Q: What does r2SCAN+rVV10 give for tricarbonyl(1,3-cyclohexadiene)ruthenium adsorbed on a full inhibitor layer of acetic acid (bound by AcOH → C2H3O2* + ½ H2; 7.6 per nm²) on bare Ru(0001) slab (1.57 nm² cell)?
A: The shortest distance from the molecule's H to an inhibitor's H is 2.27 Å, the height of the precursor's Ru above the undisturbed layer's top heavy atom is 4.3 Å and the net Bader charge of the adsorbed molecule is -0.01 e.

Task: estimate the r2SCAN+rVV10 result for tetrakis(ethylmethylamido)hafnium adsorbed on a full inhibitor layer of 3-hexyne (bound by hexyne → C6H9* + ½ H2; 3.4 per nm²) on bare W(110) (1.48 nm² cell).
Answer: shortest distance from the molecule's H to an inhibitor's H 2.15 Å, height of the precursor's Hf above the undisturbed layer's top heavy atom 3.6 Å and net Bader charge of the adsorbed molecule 0.01 e

Task: estimate the r2SCAN+rVV10 result for (1,3-cyclohexadiene)(p-cymene)ruthenium adsorbed on a full inhibitor layer of bis(dimethylamino)dimethylsilane (bound by SiMe2(NMe2)2 + H* → SiC4H12N* + C2H7N; 2.1 per nm²) on amorphous SiO2 with 4.1 OH per nm² (1.45 nm² cell) (remark: one patch of a glass that a learned potential made; the slab has a lower form).
Answer: shortest distance from the molecule's H to an inhibitor's H 2.19 Å, height of the precursor's Ru above the undisturbed layer's top heavy atom 1.8 Å and net Bader charge of the adsorbed molecule 0.00 e

Q: What does r2SCAN+rVV10 give for tetrakis(tert-butoxo)hafnium adsorbed on a full inhibitor layer of butanethiol (bound by BuSH → C4H9S* + ½ H2; 6.1 per nm²) on bare Cu(111) slab (1.48 nm² cell)?
A: The shortest distance from the molecule's H to an inhibitor's H is 2.21 Å, the height of the precursor's Hf above the undisturbed layer's top heavy atom is 4.4 Å and the net Bader charge of the adsorbed molecule is 0.01 e.